DFT results

crystal; space group; case; theory; remark; result
the gas-phase protolysis TiCl4 + (CH3)2NNH2 → Ti(CH3N(CH3)NH)Cl3 + HCl; -; -; ωB97M-V//ωB97X-D3(BJ); -; "Eckart tunneling factor at the highest transition state (100 °C) 1.6; Eckart tunneling factor at the highest transition state (200 °C) 1.3; Eckart tunneling factor at the highest transition state (300 °C) 1.2; Eckart tunneling factor at the highest transition state (400 °C) 1.2"
Cl ingress at the Si-terminated (112) face of WSi2 (tetragonal); -; 1.2 Cl atoms/nm², from its most stable site on the surface to that 2.15 to 4.3 Å deep; rev-vdW-DF2; "not checked against measurements; rough, as the saddle is mainly a motion of other atoms; the saddle leads to a state with a displaced host atom"; rate prefactor (300 °C) 8.4e+11 s⁻¹
Si-N bond-breaking step for H-rich SiN_x:H or polysilazane (cluster model SiH(NH2)2-NHSiH3) reacting with H3PO4 in water; -; extra explicit waters: 3, etchant: 1 M, mechanism: associative; ωB97M-V/C-PCM//B3LYP-D4; "this method missed its lab check; the change with temperature is unreliable; probably overstates the barrier, as another protonated group would leave first; ωB97M-V's Si-N barriers are far below those from measured etch rates"; "log10 of the Eyring rate per bond in s⁻¹ (80 °C, 1 mol/L of etchant) 8.4; log10 of the Eyring rate per bond in s⁻¹ (160 °C, 1 mol/L of etchant) 8.2"
O-site Cl dopant in amorphous InGaZnO (In/Ga/Zn = 2/1/2); -; -; DD-PBE0; "a learned potential made the glass; not checked against measurements; some of its traps are shallow in r2SCAN, and may ionise in a larger cell"; standard deviation over sites of the transition level (+1/-1) 0.52 eV
a-InGaZnO4 cooled at a rate of 3 × 10¹² K/s; -; "O atom (bonded to 1 Ga and 2 Zn; 3.63 Å from the defect) at interstitial H (charge -1; as a hydroxyl; nearest metals Ga at 2.4 Å, In at 2.4 Å, Zn at 2.4 Å, In at 2.7 Å and Ga at 3.4 Å)"; DFT (r2SCAN); "not checked against measurements; a learned potential made the glass; metals trap two of the electrons, and in HSE06 such forms are almost never as stable as charge +1; includes a lasting rearrangement of the glass; without the cell's charged background, about 0.2 eV higher per unit of positive charge; with the core hole its sign may differ"; "initial-state O 1s binding-energy shift (relative to its element's mean in the defect-free film) -0.31 eV; initial-state O 1s binding-energy shift (relative to the same atom without the defect) -0.04 eV"
2,2,6,6-tetramethyl-3,5-heptanedione (enol) adsorbed on bare Cu(111); -; non-dissociative adsorption, θ = 0.67 nm⁻²; r2SCAN+rVV10; this method missed its lab check; adsorption energy (negative if bound) -1.02 eV
gas-phase protolysis Ti(N(CH3)2)4 + CH3OH → Ti(N(CH3)2)3(CH3O) + HN(CH3)2; -; -; PBE0-D3(BJ)//ωB97X-D3(BJ); the same calculation in ωB97M-V missed its lab check on activation energies; activation enthalpy at 298 K (from separated reactants, singlet path) -9.6 kJ/mol
bare Ir(111); -; "surface Ir atom (bonded to 9 Ir, and to Cl of the adsorbate; 0.1 Å above the adsorbate-free surface's top heavy atom; one of 2 alike) beside intact adsorbed MoOCl4, coverage 0.98 per nm²"; PBEsol ΔSCF on r2SCAN+rVV10 geometries; "its lab check passed, but had no case like this; partly dissociated, with a bond stretched by over 18%; at best metastable, as a reacted form is lower"; "core-level Ir 4f7/2 binding energy (from the Fermi level, calibrated to one measured line) 60.62 eV; core-level Ir 4f7/2 binding-energy shift (relative to the substrate's own line) -0.18 eV"
an isolated pair of neutral Co and Te atoms; -; lowest electronic state found; scalar-relativistic r2SCAN; -; "energy of the next electron configuration found above the lowest (0.5 Å apart) 0.70 eV; energy of the next electron configuration found above the lowest (0.7 Å apart) 0.53 eV; energy of the next electron configuration found above the lowest (1 Å apart) 0.23 eV; energy of the next electron configuration found above the lowest (1.2 Å apart) 0.13 eV; energy of the next electron configuration found above the lowest (1.3 Å apart) 0.80 eV; energy of the next electron configuration found above the lowest (1.4 Å apart) 0.11 eV"
a free-standing (001) film of 6 cation layers cut from polar orthorhombic (Pca21) HfO2; -; polar axis c, 1×2 cell, with 2 × (OH⁻ added on the positive face and H⁺ added on the negative face), doped with 1 Ce for Hf per 52 Å² cell, dopants in the outermost cation layer at the polarization's positive face; r2SCAN on r2SCAN+rVV10 geometries; "the same calculation in r2SCAN+rVV10 missed its lab check; includes a lasting rearrangement of the host with the dopants in the middle"; segregation energy from the film's middle (negative if favorable) -0.891 eV per Ce
Ru; P63/mmc; glide on (0001) with slip vector 1/3[2-1-10]; PBEsol on r2SCAN geometries; not checked against measurements; unstable stacking fault energy (relaxed only along the normal) 1613 mJ/m²
InP; -; indium-site vacancy (V(In)), charge -1, spin 1, about C2v symmetry, nucleus: In with 4 P at 2.56 Å, 4.8 Å from the atom with the most spin, mean of 6 alike; PBEsol on HSE06 geometries; "a lower, rearranged state exists; the ground state is unsure"; net spin on the atom (in its Voronoi cell) -0.001 electrons
gas-phase reaction AlCl → Al + Cl; -; -; a collision-limit estimate on PBE0-D3(BJ); not checked against measurements; "log10 of an upper bound on the high-pressure rate constant in s⁻¹ (200 °C) -39.6; log10 of an upper bound on the high-pressure rate constant in s⁻¹ (300 °C) -30.0; log10 of an upper bound on the high-pressure rate constant in s⁻¹ (400 °C) -23.3"
gas-phase dissociative ionization e⁻ + Ge(vinyl)2 → Ge(vinyl)⁺ + C2H3 + 2 e⁻; -; -; B2GP-PLYP-D3(BJ)//ωB97X-D3(BJ); not checked against measurements; thermochemical threshold energy at 0 K 10.07 eV
Si surface vacancy on MnP-structured RhSi(011) with Si termination; -; bulk-truncated surface, most stable termination; RPBE; the same calculation in r2SCAN missed its lab check on pure metals' adatoms; "migration barrier (along [100]) 2.21 eV; activation energy of diffusion, formation plus migration (along [100], stoichiometric crystal at 300 °C) 3.37 eV; migration barrier (across [100]) 1.50 eV; activation energy of diffusion, formation plus migration (across [100], stoichiometric crystal at 300 °C) 2.66 eV"
tetragonal polymorph of Hf0.5Zr0.5O2 (P42/nmc) with 3.12% of its cation sites taken by Gd and 3.12% by Ta; -; stress-free, Hf15Zr15GdTaO64 SQS supercell, one configuration; DFT (PBEsol); "the same calculation in r2SCAN+rVV10 missed its lab check; the cell is held, and may deform if free; functionals disagree widely"; "mean static permittivity (at fixed strain) 85.5; lowest principal static permittivity (at fixed strain) 19.6; middle principal static permittivity (at fixed strain) 112.3; highest principal static permittivity (at fixed strain) 124.4"
Si(100)(2×1) with 0.5 ML OH and 0.5 ML H paired on each dimer, with OH confined to one side of the row; -; "F atom (in C5H2F6O2; bonded to C; one of 6 alike) of reacted hexafluoroacetylacetone (enol) (inserted into a surface Si-Si bond), adsorption density 0.85 nm⁻²"; r2SCAN+rVV10; other products may be lower; "bond length F-C 1.34 Å; height above the adsorbate-free surface's top heavy atom 2.2 Å"
a-SiO2 (4.1 OH/nm²); -; "tricarbonyl(2,3-dimethylbutadiene)ruthenium adsorbed on a full inhibitor layer of trimethoxy(propyl)silane (bound by Si(nPr)(OMe)3 + H* → SiC5H13O2* + CH4O; 2.8 per nm²), in-plane cell area 1.45 nm²"; transition-state theory on r2SCAN+rVV10; "not checked against measurements; one patch of a glass that a learned potential made; the slab has a lower form; with estimated vibrations"; log10 of the rate constant of molecular desorption in s⁻¹ (150 °C) 12.6
layered hexagonal (held flat) GaN with Gd on 25% of the cation sites; -; stress-free, one quasi-random Ga36Gd12N48 cell; r2SCAN+rVV10; -; "effective coordination number of Ga 3.5; mean bond length of Ga 1.967 Å; effective coordination number of Gd 4.6; mean bond length of Gd 2.281 Å; effective coordination number of N 3.3; mean bond length of N 2.009 Å"
intact In–O bond near the amorphous HfO2/amorphous In3GaZn2O8 interface; -; 2.3 Å into the amorphous In3GaZn2O8 from interface 1, total charge 0, reaction: In-O + H2 → In-H + H-O; HISS + transition-state theory with a kT/h prefactor; "one path at one site in one model; the bonds that change differ from those named; not checked against measurements"; "log10 of the zero-point-corrected forward rate per second (at 125 °C) -1.0; log10 of the zero-point-corrected forward rate per second (at 400 °C) 4.9; log10 of the zero-point-corrected reverse rate per second (at 125 °C) 9.2; log10 of the zero-point-corrected reverse rate per second (at 400 °C) 11.0"
AlSb; -; tantalum on the aluminum site (Ta(Al)); r2SCAN+rVV10; -; "distance from the Ta atom to its nearest neighbour, Sb (charge +2) 2.70 Å; displacement of the Ta atom from the lattice site (charge +2) 0.10 Å; distance from the Ta atom to its nearest neighbour, Sb (charge +1) 2.72 Å; displacement of the Ta atom from the lattice site (charge +1) 0.10 Å; distance from the Ta atom to its nearest neighbour, Sb (charge 0) 2.73 Å; displacement of the Ta atom from the lattice site (charge 0) 0.05 Å"
borophosphosilicate glass with three B and two P to 14 Si (modelled as Si28B6P4O75); -; one N2 molecule, at one cell's bottleneck, in a ring of 5 Si, 2 B and 7 O atoms, centred 1.97 Å from the nearest atom of the undisturbed glass, closest contact N to B 2.59 Å; r2SCAN on r2SCAN+rVV10 geometries; "not checked against measurements; the glass is a bond-switching model"; "barrier to permeation (highest point of the easiest path through the glass, relative to the free gas) 1.30 eV; barrier to diffusion (highest point of the easiest path through the glass, relative to the lowest site) 1.25 eV"
the reaction Si3H8* → SiH3SiH2SiH2* + H* on Si-terminated C54-TiSi2(111) precovered with 10.3 Cl per nm²; -; 1.36 nm² cell; optB88-vdW//rev-vdW-DF2; "the same calculation in rev-vdW-DF2 missed its lab check on clean surfaces' barriers; the layer has a lower arrangement that the search missed; the surface itself rearranges; counts from the reactant's rearranged layer; the top may be too high, as its layer is in a higher form than the reactant's; may include a further rebuilding of the surface"; energy of the transition state relative to the gas-phase reactant 1.68 eV
a-HfO2 (6.7 OH/nm²); -; "reaction O-H* + Hf(NMe2)4 → O-Hf(NMe2)3* + HNMe2 (Hf(NMe2)4 = tetrakis(dimethylamido)hafnium) at a full inhibitor layer of (diethylamino)trimethylsilane (bound by SiMe3(NEt2) + H* → SiC3H9* + C4H11N; 2.5 per nm²), less one molecule per cell,, at a gas pressure of 10 Pa, in a 1.19 nm² simulation cell"; transition-state theory on rev-vdW-DF2//r2SCAN+rVV10; "not checked against measurements; from a constrained structure, not a true saddle; includes a rearrangement of the surface; one patch of a glass that a learned potential made; the top may be a constrained point on the way into the layer; with estimated vibrations"; "log10 of the net rate per site in s⁻¹, ignoring competing reactions (150 °C) 1.0; log10 of the net rate per site in s⁻¹, ignoring competing reactions (250 °C) -0.2; log10 of the net rate per site in s⁻¹, ignoring competing reactions (350 °C) -1.1"